DFT results

crystal	symmetry	case	functional	remark	result	expt.
CeNaSe2	R-3m	-	PBEsol	-	lattice parameter a 4.234 Å; c 20.58 Å; mass density 5.004 g/cm³; average distance from each atom to its closest neighbor 2.961 Å; shortest interatomic distance 2.934 Å	a = 4.303, c = 20.76 Å (NaFeO2 type)
scandium niobate	C2/m	-	r2SCAN+rVV10	-	directional harmonic mean hole mass ⟨1/mh*⟩⁻¹ 5.576 mₑ	-
CuAg4	-	film, in (0001) orientation,, about 11 Å thick ({111} on the underlying cubic axes), with Pd for the outermost Ag	PBEsol	-	theoretical E_gap 0.00 eV	-
(100) Ni3Rh surface	I4/mmm	7.1 Å film	PBEsol	-	E_surf 2.64 J/m^2	-
Ag8Sc	I4/mmm	-	PET-OMat-S (machine-learned potential)	-	wavenumber of the lowest-lying optical phonon at the Brillouin zone centre (negative if imaginary) 80.20 1/cm	-
(110) NiMoTi2 surface	P4/mmm	4.4 Å film	r2SCAN	-	E_surf 2.21 J/m^2	-
RbLi2F3	Immm	-	r2SCAN+SOC	-	me* 0.57 mₑ	-
(110) MnInI3 surface	C2/m	8.5 Å film	PBEsol	not the ground state	E_surf 0.09 J/m^2	-
RbK2I3	Immm	Cs substituting for K, 1 in 10	HSE06	-	theoretical largest spacing between adjacent energy levels near the Fermi level 4.832 eV; theoretical energy gap between occupied and unoccupied states 4.832 eV	-
(100) tetragonal Heusler CoRh2Sb surface	-	3.9 Å film	HSE06	doubtful: it includes the strain energy of another functional's geometry	E_surf 1.82 J/m^2	-
Co2Si3	P-3m1	(0001) surface, 4.6 Å film	LDA	doubtful: a missing or small moment may come from starting with too little spin, or none	vacuum work function 4.88 eV	-
ordered InP0.5As0.5	Pca21	-	PET-OMAD-S (machine-learned potential)	-	bulk modulus B0 57 GPa	-
Rb2SnZn2Te4	C2/m	(010) surface, 6.7 Å film	HISS+SOC	-	theoretical minimum direct band gap 1.769 eV	-
(11-20) Al3AgNiPt surface	P3m1	7.2 Å film	HSE06	-	theoretical E_gap 0.00 eV	-
Si5C3	P3m1	neutral C-on-Si antisite (site 5 of 5), 32-atom cell	SCAN	-	density of states within about 0.4 eV of the Fermi energy 0.131 states/eV per atom	-
Co5Ni2Ge4	P3m1	Ga substituting for Co (next to 7 Co, 6 Ge and 1 Ni), 1 in 15	optPBE-vdW	-	density of states within about 0.4 eV of the Fermi energy 0.871 states/eV per atom; spin polarization near the Fermi level -26.17 %; net spin magnetization integrated over the cell 6.858 Bohr magnetons; maximum spin magnetic moment on a single atom 1.416 Bohr magnetons	-
TiNi3Al4	I4/mmm	(100) surface, 7.7 Å film	HSE06	-	vacuum work function 4.43 eV	-
AlN	P42/mnm	(110) surface, 9.4 Å film	HLE17	-	CBM depth below vacuum 3.73 eV	AlN (P63mc): electron affinity = 1.9 eV
(110) PdMoTiHf surface	P4mm	4.6 Å film	r2SCAN	-	density of states within about 0.2 eV of the Fermi energy 1.055 states/eV per atom	-
Ni3Ta	-	film, in (0001) orientation,, about 13 Å thick	PBEsol	-	vacuum work function 5.07 eV	-
Ni3N	P6322	O substituting for N, 1 in 6	PBEsol+DMFT	-	max. long-lived d moment (PM state) 0.164 Bohr magnetons; max. instantaneous d moment 1.073 Bohr magnetons	-
NiCaSi3	I4mm	neutral vacancy on the Si sublattice (4-fold site), 25-atom cell	PBEsol	-	density of states within about 0.4 eV of the Fermi energy 0.329 states/eV per atom	-
CuRu3Y2	R-3m	-	PBEsol	-	density of states within about 0.4 eV of the Fermi energy 0.959 states/eV per atom	-
PbThI6	P-31c	-	MACE-MPA-0 (machine-learned potential)	-	atomic volume 48.1 Å^3/atom	-